Computed values

Formula; Symmetry; System; Theory; Remark; Result
bare molybdenum (110) substrate; -; "band of the up-and-down vibration of H bonded to three Mo (mixed with the in-plane vibration of H bonded to three Mo; one mode per cell) at the reacting site before the step F* + H* → HF (earlier: HF dissociates at a bond to H), 1.1 nm² cell"; r2SCAN+rVV10; not checked against measurements; IR intensity per cell from the dynamic dipole normal to the surface 0.7 km/mol
cubic boron monoarsenide; F-43m; Mo_i center, neutral, 1e20 defects/cm³; PBEsol (partly with r2SCAN force constants) + T-matrix and Boltzmann transport; "the same calculation in r2SCAN missed its lab check; from a small supercell, whose images affect the defect strongly; the force constants are rough"; "lattice contribution to thermal conductivity at room temperature including boundary scattering with Lb = 20 nm 13.4 W/mK; lattice contribution to thermal conductivity at room temperature including boundary scattering with Lb = 100 nm 26.1 W/mK; lattice contribution to thermal conductivity at room temperature including boundary scattering with Lb = 1000 nm 42.3 W/mK"
aluminium nitride; -; Hf_Al-B_Al complex, in its lowest form at each charge; DFT-r2SCAN; not checked against measurements; "(+1/0) CTL above the VBM 4.07 eV; pressure coefficient of ε(+1/0) − EV 5 meV/GPa; rate of change with pressure of EC − ET for the (+1/0) level 37 meV/GPa"
β-gallium sesquioxide; -; S_O center, charge +1, spin 1/2, on the O site with 3 Ga at a mean 1.91 Å, about C1 symmetry, nucleus: Ga with 4 O at 1.82 to 1.87 Å, 2.98 Å from the atom with the most spin; DD-PBE0 on HSE06 geometries; "this charge is never the stable one; the isotropic part lacks core polarization"; "Fermi contact term for ⁶⁹Ga -34.2 MHz; b(⁶⁹Ga) (axial hf term, A∥ = a + 2b) -0.90 MHz"
amorphous Si2N2O slab with 1.7 NH2, 3.4 OH and 3.4 NH per square nanometre, after adsorbing 6.8 HF per square nanometre; -; removal of one surface atom as H2O(g), 1.18 nm² cell; rev-vdW-DF2//r2SCAN+rVV10; "not checked against measurements; a rebuilt layer, which a real surface needn't reach; an upper bound; one patch of a glass that a learned potential made; the starting surface has a lower form"; lowest removal energy found among the sites, with any ligands supplied by the surface 1.11 eV
F-43m phase of ZnSe with Na-for-Zn substitution at 6.25% of the Zn positions (doping level 1.4×10²¹ cm⁻³); -; periodic array of neutral dopants, at the undoped r2SCAN lattice, no spin-orbit coupling; TASK on r2SCAN geometries; not checked against measurements; free-hole count per dopant 1
aqueous oxidation of the Si-Si bond of SiH-Si at a corner of a ten-atom cage cut from silicon and capped with H, as on a (111) face (a cluster model of silicon) by H2SO5; -; 3 further explicit waters, etchant at 1 mol/L, its parts already together, one-step oxidation; B3LYP-D4/C-PCM; this method missed its lab check; ΔG(lower → upper point) at T = 25 °C using the barrier-determining pair from ωB97M-V 131.5 kJ mol⁻¹
substitutional C at the S site in a freestanding 2H-WS2 monolayer under a compressive biaxial strain of 2%; -; -; DFT-HSE06; such sites, shapes and spins missed their lab check; "N_↑ − N_↓ (q = -2) 0.0 Bohr magnetons; C–W bond length to the nearest neighbor (q = -2) 2.01 Å; atomic charge of C by Bader partitioning, total charge -2 -1.18 e"
amorphous In-Zn oxide (In:Zn = 1:1); -; Zn atom (bonded to 5 O at 1.90 to 2.34 Å), defect-free, quenched sample 5; HSE06 on r2SCAN geometries; "such values missed their lab check; a learned potential made the glass"; ⁶⁷Zn quadrupolar coupling constant C_Q 23.3 MHz
OH-terminated amorphous InGaZnO4 (6.9 OH nm⁻²); -; "surface In atom (bonded to 5 O; 3.8 Å below the adsorbate-free surface's top heavy atom) beside the adsorbed product of the step O-H* + O-AlMeCl* → (O)2AlCl* + CH4 (earlier: AlMe2Cl monomer binds at O-H and loses Me as CH4), coverage 0.86 per nm²"; PBEsol ΔSCF on r2SCAN+rVV10 geometries; "its lab check passed, but had no case like this; one small patch, and a learned potential made the glass; the surface is metastable, as it has a lower form; the product may have lower forms"; binding energy offset of the indium 3d5/2 photoemission peak from the substrate's own peak 0.18 eV
TiF4 adsorbed on Si-terminated C54-TiSi2(111) precovered with 10.3 Cl per nm²; -; 1.36 nm² cell; r2SCAN+rVV10//rev-vdW-DF2; "the same calculation in rev-vdW-DF2 missed its lab check on clean surfaces; the surface itself rearranges; the layer rearranges into a lower form than its reference; may include a further rebuilding of the surface"; "surface binding energy of the adsorbate, Eb (negative if bound) -0.44 eV; shift in adsorption energy vs. the clean surface (positive if weaker) -0.16 eV"
a free-standing (011) film of 8 cation layers cut from non-polar orthorhombic (Pbcn) HfO2; -; indexed on a 4.9 × 5.7 × 5.2 Å cell, with 2 H2O taken up on each face per 38 Å² cell; r2SCAN+rVV10; "not checked against measurements; sensitive to the arrangement of H"; "average nearest-neighbour bond length in cation plane 1 starting from the higher-vacuum-level face 2.042 Å; average nearest-neighbour bond length in cation plane 2 starting from the higher-vacuum-level face 2.080 Å; average nearest-neighbour bond length in cation plane 3 starting from the higher-vacuum-level face 2.083 Å; average nearest-neighbour bond length in cation plane 4 starting from the higher-vacuum-level face 2.080 Å; average nearest-neighbour bond length in cation plane 5 starting from the higher-vacuum-level face 2.080 Å; average nearest-neighbour bond length in cation plane 6 starting from the higher-vacuum-level face 2.083 Å"
shorted parallel-plate capacitor made of (0001)-oriented WZ Ga0.67Sc0.33N and (111)-oriented, silicon-terminated CoSi2 electrodes; -; 8 cation planes thick, ordered alloy with zigzag chains of the rarer cation, fluorite-type CoSi2 strained to fit the film, abrupt single-domain model; LDA on r2SCAN+rVV10 geometries; "the same calculation in r2SCAN+rVV10 missed its lab check; includes any change in the interface's bonding"; change in the interfacial barrier EC − EF on ferroelectric switching (P away from minus toward the electrode) -0.55 eV
ZrCl4 adsorbed on bare monoclinic WO3(001); -; coverage 0.92 per nm², intact; r2SCAN+rVV10; -; "shortest Cl-W bond length between adsorbate and surface 2.77 Å; shortest Zr-O bond length between adsorbate and surface 2.32 Å; largest change in Zr–Cl bond distance upon adsorption 0.158 Å"
amorphous gallium zinc oxide with an atomic Ga:Zn ratio of 1:1; -; "Ga atom (bonded to 4 O; 3.34 Å from the defect) at an O vacancy holding one H (charge +1; as H on metal; the missing O was bonded to 2 Ga and 1 Zn; nearest metals Ga at 1.8 Å, Ga at 1.9 Å, Zn at 2.6 Å, Zn at 2.9 Å and Ga at 3.3 Å)"; HSE06 on r2SCAN geometries; "such values missed their lab check; a learned potential made the glass"; C_Q (e²qQ/h) of ⁷¹Ga 31.7 MHz
wurtzite BeO; P63mc; vacancy of Be, net spin 1 μB at charge -1 and 0 μB at charge -2; DFT-r2SCAN; this method missed its lab check; "(-1/-2) CTL above the VBM 1.85 eV; (-1/-2) CTL below the CBM 6.71 eV"